Simulation summary

| formula | space group | lab value | functional | result |
|---|---|---|---|---|
| As$_{2}$Ge$_{2}$Te$_{5}$ | P$\bar{3}$m1, no. 164 | density = 6.3 g/cm³ (trigonal, X-ray density) | r2SCAN+rVV10 | theoretical density 6.31 g/cm3; cohesive energy of the solid 2.98 eV per atom |
| Cl$_{2}$Fe | C2/m, no. 12 | Cl2Fe (hexagonal, R-3m): ordered moment = 4.4 μB (for Fe, neutron diffraction); Cl2Fe (phase not stated): saturation magnetisation = 0.758 T (single crystal, along c, 1.3 K, field-induced saturation of a metamagnet) | r2SCAN+U+rVV10 | maximum atomic magnetic moment μ$_{max}$ 3.62 Bohr magnetons; saturation magnetic polarisation J$_{s}$ 0.00 T; energy gain of the FM state over the most stable alternative spin configuration -1 meV per magnetic atom |